Y2Sc3AlN6 in Pmmm, No. 47 by DFT-PBE (remark: doubtful: the cell and its end members may not have kept one structure) → mixing enthalpy with respect to Pmmm YSc2N3 and Pmmm YAl2N3 39.36 meV per atom
Y2ScAl3N6 in Pmmm by PET-OMat-S (machine-learned potential) (remark: doubtful: the cell and its end members may not have kept one structure) → mixing enthalpy with respect to Pmmm YSc2N3 and Pmmm YAl2N3 104.2 meV per atom